DFT results

[optB88-vdW//r2SCAN+rVV10] bare (100) face of TiN, reaction [C6H6N]* + GaCl3 → Cl* + [C6H6N]GaCl2 at a full inhibitor layer of aniline (bound by aniline → C6H6N* + ½ H2; 4.5 per nm²), A = 1.78 nm² per cell (remark: not checked against measurements): ΔE_rxn (separated reactants → adsorbed products) = 0.19 eV, ΔE_rxn (separated reactants → separated products) = 0.74 eV
[transition-state theory on ωB97M-V//r2SCAN+rVV10] methylated amorphous SiO2 (a model of SiOCH), with 2.8 Si-CH3 and 1.4 OH per nm², reaction O-H* + Mn(iPr-amd)2 → O-Mn(iPr-amd)* + HiPr-amd (Mn(iPr-amd)2 = bis(N,N'-diisopropylacetamidinato)manganese), 1.45 nm² cell, gas at 10 Pa (remark: not checked against measurements; an upper limit; one patch of a glass that a learned potential made; the slab may have a lower form): E_A (Arrhenius) for volatile product desorption at 250 °C = 1.67 eV, 250 °C desorption rate constant of the gaseous product, as log10(k/s⁻¹) = 3.7
[optB88-vdW//r2SCAN+rVV10] a-HfO2 with a surface OH coverage of 6.7 per nm², reaction O-H* + Hf(NMe2)4 → O-Hf(NMe2)3* + HNMe2 (Hf(NMe2)4 = tetrakis(dimethylamido)hafnium) at a full inhibitor layer of benzoic acid (bound by PhCOOH + OH* → C7H5O2* + H2O; 5.0 per nm²), A = 1.19 nm² per cell (remark: not checked against measurements; from a constrained structure, not a true saddle; one patch of a glass that a learned potential made): energy of the transition state with respect to the separated reactants = 8.40 eV, E_TS − E_IS, with the adsorbed state as initial state (IS) = 9.41 eV, change in transition-state energy on inhibition, inhibited minus uninhibited, most favourable site on each surface = 10.41 eV
[HSE06-D3(BJ)//r2SCAN+rVV10] Cu2O(100) with 5.6×10¹⁴ cm⁻² bridging OH (copper native oxide model), reaction Ru(cymene)(chd) → C16H21Ru* + H* (by C-H scission, and then H2O leaves to the gas, taking the surface's OH with it; Ru(cymene)(chd) = (1,3-cyclohexadiene)(p-cymene)ruthenium), A = 1.43 nm² per cell (remark: r2SCAN+rVV10 missed its lab check on barriers; a lower path may exist): energy of the transition state with respect to the separated reactants = 0.29 eV
[transition-state theory on optB88-vdW//r2SCAN+rVV10] bare Cu(111), reaction [C2H3O2]* + HfCp(OMe)3 → OMe* + [C2H3O2]Hf(C5H5)(OMe)2* (HfCp(OMe)3 = (cyclopentadienyl)trimethoxohafnium) at a full inhibitor layer of acetic acid (bound by AcOH → C2H3O2* + ½ H2; 6.7 per nm²), less one molecule per cell,, 1.48 nm² cell, gas at 10 Pa (remark: not checked against measurements; the product can fall back, so it assumes a further step that takes 1 s; with estimated vibrations): log10 of the net rate per site in s⁻¹ at 150 °C, ignoring competing reactions = -8.6, log10 of the net rate per site in s⁻¹ at 250 °C, ignoring competing reactions = -9.6, log10 of the net rate per site in s⁻¹ at 350 °C, ignoring competing reactions = -10.7
[transition-state theory on rev-vdW-DF2//r2SCAN+rVV10] clean Ru(10-10), reaction [C6H5N]H* + MoO2Cl2 → [C6H5N]MoOCl2(OH)* at a full inhibitor layer of aniline (bound by aniline → C6H6N* + ½ H2; 3.3 per nm²), in-plane cell area 0.92 nm², pressure of the gas 10 Pa (remark: not checked against measurements; an unconfirmed saddle; its electronic state is in doubt; r2SCAN+rVV10's magnetism here may be an artefact; the product can fall back, so it assumes a further step that takes 1 s; with estimated vibrations): log10 of the net rate per site in s⁻¹ at 250 °C, ignoring competing reactions = -7.0, log10 of the net rate per site in s⁻¹ at 400 °C, ignoring competing reactions = -8.5, log10 of the net rate per site in s⁻¹ at 550 °C, ignoring competing reactions = -9.4
[rev-vdW-DF2//r2SCAN+rVV10] product state of O-H* + Ru(cymene)(chd) → O-Ru(cymene)(chd·H)* on amorphous Ta2O5 with 4.7 OH per nm², reaction Ru(cymene)(chd·H)* + H2 → RuH(cymene)(chd·H)* + H* (with that H on an atom that held the fragment), A = 1.27 nm² per cell (remark: not checked against measurements; a lower path may exist; one patch of a glass that a learned potential made; the slab has a lower form): E_TS − E_IS, with the adsorbed state as initial state (IS) = 0.99 eV, energy of the transition state with respect to the separated reactants = 0.88 eV
[transition-state theory on rev-vdW-DF2//r2SCAN+rVV10] OH/H-terminated Si0.5Ge0.5(100) (Si-OH and Ge-H on every dimer, alternating from side to side along the row), reaction O-H* + MoO2Cl2 → O-MoO2Cl* + HCl at a full inhibitor layer of (dimethylamino)trimethylsilane (bound by SiMe3(NMe2) + H* → SiC3H9* + C2H7N; 3.3 per nm²), less one molecule per cell,, in-plane cell area 1.22 nm², pressure of the gas 10 Pa (remark: not checked against measurements; one random arrangement of the alloy; with estimated vibrations): activation energy of the reaction from the adsorbed state, from the local Arrhenius slope at 400 °C = 0.64 eV, decadic logarithm of the rate coefficient in s⁻¹ for reaction out of the adsorbed state at 400 °C = 8.4, log10 of the backward rate constant (s⁻¹) at 400 °C = 10.9, lg of the reactive collision probability at the surface at 400 °C = -4.7
[transition-state theory on rev-vdW-DF2//r2SCAN+rVV10] 0.50 ML O/W(110) in the (2×1) phase (3-fold hollow sites), reaction HfCl4 → HfCl3* + Cl* at a full inhibitor layer of aniline (bound by aniline → C6H6N* + ½ H2; 3.5 per nm²), in-plane cell area 1.70 nm², pressure of the gas 10 Pa (remark: not checked against measurements; the top may be a constrained point on the way into the layer; with estimated vibrations): decadic logarithm of the rate coefficient in s⁻¹ for reaction out of the adsorbed state at 250 °C = -3.2
[transition-state theory on rev-vdW-DF2//r2SCAN+rVV10] Si(100) (2×1) reconstructed surface with every dimer atom capped by one Cl, reaction MoOCl4 → MoOCl4 (which only trades Cl with the surface, and is left with no bond to it), in-plane cell area 1.18 nm², pressure of the gas 10 Pa (remark: this method missed its lab check on sticking probabilities; the saddle covers only part of the step): activation energy of the reaction from the adsorbed state, from the local Arrhenius slope at 250 °C = 0.94 eV, decadic logarithm of the rate coefficient in s⁻¹ for reaction out of the adsorbed state at 250 °C = 2.7, log10(forward TOF / s⁻¹) at 250 °C, without the back reaction = -7.0
[optB88-vdW//r2SCAN+rVV10] clean C54-TiSi2(001), (benzene)(1,3-cyclohexadiene)ruthenium adsorbed, A = 1.57 nm² per cell (remark: not checked against measurements; the adsorbed molecule has a nearly broken bond; the slab has a lower form): adsorption energy of the intact molecule, negative when bound = -3.09 eV
[transition-state theory on rev-vdW-DF2//r2SCAN+rVV10] clean Mo(110), reaction C8H20NSi* + H2 → SiMe2(nBu)(NMe2) + H* at a full inhibitor layer of butyl(dimethylamino)dimethylsilane (bound by SiMe2(nBu)(NMe2) → SiC8H20N* + ½ H2; 2.0 per nm²), in-plane cell area 1.54 nm², pressure of the gas 10 Pa (remark: r2SCAN+rVV10 missed its lab check on layers' densities and losses; a barrierless path may exist; a higher saddle may lie on the way): log10 of the backward rate constant (s⁻¹) at 250 °C = 8.9, lg of the reactive collision probability at the surface at 250 °C = -2.7